As measured, unstrained GaN (2H, P63mc) has a band gap of 3.39 eV (direct). gallium nitride (-3% equibiaxial strain in (0001), other strain components zero) was studied in GGA-PBEsol, where its calculated band gap equals 2.14 eV.
Sc₃In (Pm-3m, #221) was studied in r²SCAN, where its calculated band gap equals 0.00 eV.